Calculated properties

At the DFT-HSE06 level, an Ag substitutional on Ni (9-fold site) in tetragonal Ni4TiMg3 (space group No. 123) (substitution level 1/16) (remark: doubtful: it includes the strain energy of another functional's geometry) shows a substitutional energy of 1.04 eV.

At the DFT-PBEsol level, a Ti substitutional on vanadium in tetragonal SnWV (space group No. 139) (substitution level 1/10) shows a substitutional energy of -0.23 eV.

According to r2SCAN+rVV10+SOC, a Te substitutional on Sb in orthorhombic TlCs2Sb (space group No. 44) (substitution level 1/9) (remark: doubtful: it includes the strain energy of another functional's geometry) has a substitutional energy of -1.00 eV.

According to DFT-r2SCAN, Cu substituting for Ru in RuO2 (space group Pa-3) (1 in 8) has a substitutional energy of 2.03 eV.